First-principles data

Within r2SCAN meta-GGA, a Ga atom (neighbours O at 1.82, 1.84 and 1.89 Å; H at 1.64 Å; nearest metal In at 3.16 Å; 1.64 Å from the defect) at an O vacancy holding two H (charge 0; as two H on metals; the missing O was bonded to 2 In and 1 Ga; nearest metals Ga at 1.7 Å, In at 2.0 Å, In at 2.4 Å, Ga at 3.3 Å and Zn at 3.8 Å) in a-InGaZnO4 at a low density of 4.75 g/cm³ (remark: such values missed their lab check; a learned potential made the glass) is found to have a C_Q(⁷¹Ga) of 18.3 MHz and a quadrupole asymmetry parameter η of 0.53.